When Ga₂Al₂SnO₈ (C2/m, no. 12) (ε_biax = +2% in the (100) plane) is calculated with r2SCAN+D3(BJ), the calculated min. direct gap is 3.462 eV.